First-principles data

compound	symmetry	case	method	computed bandgap [eV]	experiment
Hf$_{10}$Ga$_{6}$C	P$\bar{3}$1m	(10$\bar{1}$1) slab, 8.7 Å thick layer	HISS	0.00	-
NaPbIrH$_{6}$	F$\bar{4}$3m	(110) slab, 10.4 Å thick layer	HISS	3.25	-
Na$_{4}$MgSi$_{2}$Se$_{6}$	C2	-	TASK	4.24	band gap 2.85 eV (monoclinic)
alpha-Fe$_{2}$O$_{3}$	-	-	HSEsol	2.22	band gap 2.2 eV (hematite)